According to r²SCAN + SOC, Ba₂YAlSe₅ (space group P1̄) has a valence spin splitting of 0.00 meV, a valence spin splitting coefficient α of 0.00 eV Å, a conduction spin splitting of 0.00 meV and a conduction spin splitting coefficient α of 0.00 eV Å.
At the r²SCAN + SOC level, AgBi₃O₄Cl₂ (space group Amm2) shows a valence spin splitting of 75 meV, a valence spin splitting coefficient α of 0.30 eV Å, a conduction spin splitting of 190 meV and a conduction spin splitting coefficient α of 1.3 eV Å.
According to r²SCAN + SOC, Sr₂RhH₅ (space group I4mm) has a valence spin splitting of 5 meV, a conduction spin splitting of 0.00 meV and a conduction spin splitting coefficient α of 0.07 eV Å.
At the r²SCAN + SOC level, NaLiAl4Si2O10(OH)2 (space group C2) shows a valence spin splitting of 1 meV and a conduction spin splitting of 0.00 meV.
At the r²SCAN + SOC level, Rb₂CeSc₂Se₆ (space group C2/m) shows a valence spin splitting of 0.00 meV, a valence spin splitting coefficient α of 0.00 eV Å, a conduction spin splitting of 0.00 meV and a conduction spin splitting coefficient α of 0.00 eV Å.
According to r²SCAN + SOC, Sr₃GeO₅ (space group I4cm) has a valence spin splitting of 0.00 meV and a conduction spin splitting of 0.00 meV.
At the r²SCAN + SOC level, BiAu₃O₆ (space group C2/m) shows a valence spin splitting of 0.00 meV, a valence spin splitting coefficient α of 0.00 eV Å, a conduction spin splitting of 0.00 meV and a conduction spin splitting coefficient α of 0.00 eV Å.
At the r²SCAN + SOC level, GaN shows a valence spin splitting of 0.00 meV and a conduction spin splitting of 0.00 meV.
At the r²SCAN + SOC level, Sr₄OCl₆ (space group P6₃mc) shows a valence spin splitting of 0.00 meV and a conduction spin splitting of 0.00 meV.
At the r²SCAN + SOC level, Ga₂TeSe₂ (space group Cc) shows a valence spin splitting of 44 meV, a valence spin splitting coefficient α of 0.54 eV Å, a conduction spin splitting of 0.00 meV and a conduction spin splitting coefficient α of 0.19 eV Å.
According to r²SCAN + SOC, CsPaB₂O₆ (space group Pmn2₁) has a valence spin splitting of 0.00 meV, a valence spin splitting coefficient α of 0.14 eV Å, a conduction spin splitting of 0.00 meV and a conduction spin splitting coefficient α of 0.06 eV Å.
According to r²SCAN + SOC, La₂HfN₂Se₂ (space group I4/mmm) has a valence spin splitting of 0.00 meV, a valence spin splitting coefficient α of 0.00 eV Å, a conduction spin splitting of 0.00 meV and a conduction spin splitting coefficient α of 0.00 eV Å.
At the r²SCAN + SOC level, α-quartz SiO₂ shows a valence spin splitting of 0.00 meV and a conduction spin splitting of 0.00 meV.
According to r²SCAN + SOC, ordered K₀.₅Li₀.₅SnCl₃ (space group P1) has a valence spin splitting of 4 meV, a valence spin splitting coefficient α of 0.11 eV Å, a conduction spin splitting of 21 meV and a conduction spin splitting coefficient α of 0.19 eV Å.
At the r²SCAN + SOC level, Li₆Ir₂O₇ (space group P1̄) shows a valence spin splitting of 0.00 meV, a valence spin splitting coefficient α of 0.00 eV Å, a conduction spin splitting of 0.00 meV and a conduction spin splitting coefficient α of 0.00 eV Å.
At the r²SCAN + SOC level, Sn₃O₄ (space group P2₁/c) shows a valence spin splitting of 0.00 meV, a valence spin splitting coefficient α of 0.00 eV Å, a conduction spin splitting of 0.00 meV and a conduction spin splitting coefficient α of 0.00 eV Å.